First-principles data

crystal, system, theory, remark, "mean ICOHP per F–Ti bond, added F with 1 Ti neighbours [eV]", average F–Ti ICOBI of added F atoms coordinated to 1 Ti
restructured form of adsorbate-free C54-TiSi2(001) after adsorbing 5.1 F per nm², 1.57 nm² cell, r2SCAN+rVV10, "a rebuilt layer, which a real surface needn't reach; from a provisional projection", -6.11, 0.86